Si replacing Co at the coincidence heterointerface of CoSi(001) in the B20 structure and the Ti-terminated (111) face of TiN, 6:15 surface-cell coincidence at 0° rotation, TiN strained by 1.5% and -2.4%, one antisite atom per 1.15 nm² by DFT (PBEsol) (remark: not checked against measurements; an idealized interface, with no sites tried inside the TiN; the interface was relaxed in a higher electronic state) -> segregation energy at the most stable site, relative to a substitutional site in bulk CoSi (negative = favorable segregation) -1.74 eV
Si_Co at the CSL interface between B20-type CoSi(001) and Ru(0001), 1 antisite/0.96 nm², supercell matching 5:15 surface cells, rotation θ = 11.6°, ε(Ru) = 2.5%, -1.4% by DFT (PBEsol) (remark: not checked against measurements; an idealized interface, with no sites tried inside the Ru; the interface was relaxed in a higher electronic state) -> segregation energy at the most stable site, relative to a substitutional site in bulk CoSi (negative = favorable segregation) -2.39 eV